At the HISS level, oxygen vacancy with 2 incorporated fluorine atoms near the interface of amorphous SiO<sub>2</sub> on amorphous InGaZnO<sub>4</sub> (5.6 Å deep in a-SiO<sub>2</sub>, measured from interface 1) (remark: one site in one model; not checked against measurements) shows a binding energy (positive if bound) relative to 2 free F atoms (charge +1 before and after) of 7.97 eV, a binding energy (positive if bound) relative to 2 free F atoms (charge 0 before and after) of 10.41 eV, a binding energy (positive if bound) relative to 2 free F atoms (Fermi level at mid-gap of amorphous InGaZnO4) of 5.77 eV and a binding energy (positive if bound) relative to 2 free F atoms (Fermi level at the CBM of amorphous InGaZnO4) of 9.11 eV.